{"formula": "Pb3CdS4", "sg": "R-3m, no. 166", "case": "Cd-site In (InCd), substituted fraction x = 1/4", "xc": "PBE", "cell parameter a [Å]": 4.163, "c-axis length [Å]": 40.84, "⟨d_NN⟩ (dopant site, 6-fold coordination) [Å]": 2.849, "ΔV/V (per-atom volumes) [%]": 0.591}
{"formula": "MoPBr", "sg": "P63mc, no. 186", "xc": "PBE+D3(BJ)", "cell parameter a [Å]": 3.209, "c-axis length [Å]": 12.29, "D_calc [g/cm3]": 6.268, "average distance from each atom to its closest neighbor [Å]": 2.488, "mean interlayer distance [Å]": 6.143}
{"formula": "W2Mo3", "sg": "Fmmm, no. 69", "xc": "PBEsol", "cell parameter a [Å]": 3.140, "b [Å]": 4.442, "c-axis length [Å]": 22.24, "D_calc [g/cm3]": 14.04, "average distance from each atom to its closest neighbor [Å]": 2.715, "shortest interatomic contact [Å]": 2.713}
{"formula": "YGaAl6N8", "sg": "Pm, no. 6", "xc": "PBEsol", "cell parameter a [Å]": 5.548, "b [Å]": 3.192, "c-axis length [Å]": 10.29}
{"formula": "As2SSe2", "sg": "Cm, no. 8", "xc": "PBE+D3(BJ)", "cell parameter a [Å]": 13.20, "b [Å]": 3.698, "c-axis length [Å]": 9.139, "D_calc [g/cm3]": 5.091, "average distance from each atom to its closest neighbor [Å]": 2.460, "cell angle beta (conventional cell) [degrees]": 96.20}
{"formula": "ZnMn2Se4", "sg": "I41/amd", "xc": "PBE", "cell parameter a [Å]": 7.569, "c-axis length [Å]": 10.65}
{"formula": "SnSiGe2", "sg": "P-4m2, no. 115", "case": "Si-site B (BSi), with 12.5% boron", "xc": "r2SCAN", "cell parameter a [Å]": 4.065, "c-axis length [Å]": 5.843, "⟨d_NN⟩ (dopant site, 4-fold coordination) [Å]": 2.163, "ΔV/V (per-atom volumes) [%]": -2.550}
{"formula": "Ga3AlAs4", "sg": "P3m1, no. 156", "case": "Al-site Sn (SnAl), substituted fraction x = 1/4", "xc": "PBE", "cell parameter a [Å]": 4.107, "c-axis length [Å]": 13.38, "⟨d_NN⟩ (dopant site, 4-fold coordination) [Å]": 2.666, "ΔV/V (per-atom volumes) [%]": 2.295}
{"formula": "MgZnO2", "sg": "R-3m, no. 166", "case": "Mg-site In (InMg), substituted fraction x = 1/7", "xc": "PBEsol", "cell parameter a [Å]": 3.054, "c-axis length [Å]": 14.82, "⟨d_NN⟩ (dopant site, 6-fold coordination) [Å]": 2.216, "ΔV/V (per-atom volumes) [%]": 4.607}
{"formula": "Ti4C3", "sg": "C2/m, no. 12", "case": "with +3% equibiaxial strain applied parallel to (10-10)", "xc": "PBEsol", "cell parameter a [Å]": 5.826, "b [Å]": 3.623, "c-axis length [Å]": 8.509}
{"formula": "Na3AgO", "sg": "R-3m, no. 166", "case": "Ag-site Cd (CdAg), substituted fraction x = 1/7", "xc": "PBEsol", "cell parameter a [Å]": 6.512, "c-axis length [Å]": 7.995, "⟨d_NN⟩ (dopant site, 12-fold coordination) [Å]": 3.346, "ΔV/V (per-atom volumes) [%]": 0.722}
{"formula": "ThOSe", "sg": "P4/nmm", "xc": "r2SCAN", "cell parameter a [Å]": 4.039, "c-axis length [Å]": 7.069, "D_calc [g/cm3]": 9.418, "average distance from each atom to its closest neighbor [Å]": 2.647, "average distance from Se to its 13 nearest neighbors [Å]": 3.269, "expt.": "a = 4.038, c = 7.019 Å (PbFCl type, X-ray diffraction), density = 9.61 g/cm³ (PbFCl type, directly measured density)"}
{"formula": "Mg3ZnO4", "sg": "R-3m", "case": "H substituting for O (next to 6 Mg), 1 in 36", "xc": "PBE", "cell parameter a [Å]": 3.037, "c-axis length [Å]": 29.70, "⟨d_NN⟩ (dopant site, 6-fold coordination) [Å]": 2.245, "ΔV/V (per-atom volumes) [%]": 1.270}
{"formula": "Hf2GeSiO8", "sg": "I-4", "xc": "PBE", "cell parameter a [Å]": 4.819, "c-axis length [Å]": 10.56}
{"formula": "Cu3PTe4", "sg": "I-42m", "case": "Cd substituting for Cu (site 1 of 2), 1 in 12", "xc": "r2SCAN", "cell parameter a [Å]": 6.000, "c-axis length [Å]": 11.68, "⟨d_NN⟩ (dopant site, 4-fold coordination) [Å]": 2.826, "ΔV/V (per-atom volumes) [%]": 2.744}
{"formula": "rhodplumsite (Rh3Pb2S2)", "case": "S-site N (NS), substituted fraction x = 1/8", "xc": "r2SCAN", "cell parameter a [Å]": 5.734, "c-axis length [Å]": 13.80, "⟨d_NN⟩ (dopant site, 3-fold coordination) [Å]": 2.014, "ΔV/V (per-atom volumes) [%]": -1.899}
{"formula": "In2GaP2Bi", "sg": "P3m1, no. 156", "case": "Bi-site Ge (GeBi), substituted fraction x = 1/4", "xc": "r2SCAN", "cell parameter a [Å]": 4.212, "c-axis length [Å]": 10.47, "⟨d_NN⟩ (dopant site, 4-fold coordination) [Å]": 2.493, "ΔV/V (per-atom volumes) [%]": -2.772}
{"formula": "MoVSeTe3", "sg": "P3m1", "xc": "rev-vdW-DF2", "cell parameter a [Å]": 3.490, "c-axis length [Å]": 13.61}
{"formula": "Ti4MoN5", "sg": "C2/m, no. 12", "xc": "PBEsol", "cell parameter a [Å]": 9.929, "b [Å]": 2.966, "c-axis length [Å]": 7.348}
{"formula": "LiVO3", "sg": "R-3, no. 148", "case": "Li-site Pb (Pb_Li), with 12.5% lead", "xc": "PBEsol", "cell parameter a [Å]": 4.956, "c-axis length [Å]": 14.49, "⟨d_NN⟩ (dopant site, 6-fold coordination) [Å]": 2.380, "ΔV/V (per-atom volumes) [%]": 6.968}
{"formula": "3R-CuAlO2", "xc": "PBEsol", "cell parameter a [Å]": 2.850, "c-axis length [Å]": 16.90, "D_calc [g/cm3]": 5.135, "average distance from each atom to its closest neighbor [Å]": 1.865, "average distance from Al to its 6 nearest neighbors [Å]": 1.908, "expt.": "a = 2.87, c = 16.98 Å (CsCl2I type), density = 5.104 g/cm³ (rhombohedral, X-ray)"}
{"formula": "CdCoO2", "sg": "R-3m, no. 166", "case": "Cd-site Ga (GaCd), with 25% gallium", "xc": "PBEsol", "cell parameter a [Å]": 3.104, "c-axis length [Å]": 15.36, "⟨d_NN⟩ (dopant site, 6-fold coordination) [Å]": 2.071, "ΔV/V (per-atom volumes) [%]": -2.300}
{"formula": "Na2TaNbO6", "sg": "Amm2, no. 38", "xc": "PBE", "cell parameter a [Å]": 5.729, "b [Å]": 7.164, "c-axis length [Å]": 8.344, "D_calc [g/cm3]": 4.033, "average distance from each atom to its closest neighbor [Å]": 1.971, "average distance from Na to its 4 nearest neighbors [Å]": 2.308}
{"formula": "Al4AsSb3", "sg": "I-42m", "case": "Pb substituting for Al, 12.5% Pb", "xc": "r2SCAN", "cell parameter a [Å]": 6.145, "c-axis length [Å]": 12.28, "⟨d_NN⟩ (dopant site, 4-fold coordination) [Å]": 2.915, "ΔV/V (per-atom volumes) [%]": 4.494}
{"formula": "Co3S4", "sg": "I41/amd", "case": "Al substituting for Co (6-fold site), 1 in 12", "xc": "r2SCAN", "cell parameter a [Å]": 6.607, "c-axis length [Å]": 9.269, "⟨d_NN⟩ (dopant site, 6-fold coordination) [Å]": 2.356, "ΔV/V (per-atom volumes) [%]": 2.180}
{"formula": "calcite-type ScBO3", "sg": "R-3c", "case": "N substituting for O, 16.7% N", "xc": "PBE", "cell parameter a [Å]": 4.811, "c-axis length [Å]": 15.62, "average nearest-neighbor distance at the doped site [Å]": 1.445, "ΔV/V (per-atom volumes) [%]": 2.375}
{"formula": "In3GaSe3S", "sg": "P3m1, no. 156", "case": "Se-site Sb (SbSe) (site 2 of 3), 16.7% Sb-doped, at a (0001) biaxial strain of -1.5% (ordered structure's axes)", "xc": "PBE+D3(BJ)", "cell parameter a [Å]": 3.867, "c-axis length [Å]": 16.77, "⟨d_NN⟩ (dopant site, 3-fold coordination) [Å]": 2.754, "ΔV/V (per-atom volumes) [%]": 1.033}
{"formula": "CuAu-ordered AgInSe2", "xc": "PBEsol", "cell parameter a [Å]": 4.211, "c-axis length [Å]": 6.147}
{"formula": "Mg2GeSiO6", "sg": "R3", "case": "Bi substituting for Mg (site 2 of 2), 1 in 8", "xc": "PBEsol", "cell parameter a [Å]": 4.957, "c-axis length [Å]": 13.88, "⟨d_NN⟩ (dopant site, 6-fold coordination) [Å]": 2.324, "ΔV/V (per-atom volumes) [%]": 5.924}
{"formula": "ZnSnO3", "sg": "R32, no. 155", "case": "Sn-site In (InSn), substituted fraction x = 1/8", "xc": "PBEsol", "cell parameter a [Å]": 5.279, "c-axis length [Å]": 14.24, "⟨d_NN⟩ (dopant site, 6-fold coordination) [Å]": 2.184, "ΔV/V (per-atom volumes) [%]": 0.143}
{"formula": "Fe2Co", "sg": "Fmmm, no. 69", "xc": "PBE", "cell parameter a [Å]": 2.834, "b [Å]": 4.038, "c-axis length [Å]": 12.05, "D_calc [g/cm3]": 8.218, "average distance from each atom to its closest neighbor [Å]": 2.449, "shortest interatomic contact [Å]": 2.449}
{"formula": "GaBP2", "sg": "P-4m2, no. 115", "xc": "PBE", "cell parameter a [Å]": 3.503, "c-axis length [Å]": 5.183, "D_calc [g/cm3]": 3.719, "average distance from each atom to its closest neighbor [Å]": 2.122, "average distance from P to its 4 nearest neighbors [Å]": 2.186}